| Formula | Case | Theory | Remark | Mean energy of the Ce f level in the conduction band (above the valence band edge) [eV] | Bottom of the Ce f level in the conduction band (above the valence band edge) [eV] | Top of the Ce f level in the conduction band (above the valence band edge) [eV] | Filling of the Ce f level in the conduction band [%] | Share on Ce of the Ce f level in the conduction band [%] |
|---|---|---|---|---|---|---|---|---|
| SnO2 (P42/mnm) with a substitutional cerium concentration of 1.7×10²¹ cm⁻³ (6.25% of the tin positions) | periodic array of neutral dopants, at the undoped r2SCAN lattice, no spin-orbit coupling | r²SCAN | not checked against measurements | 2.83 | 2.43 | 3.41 | 0.0 | 93 |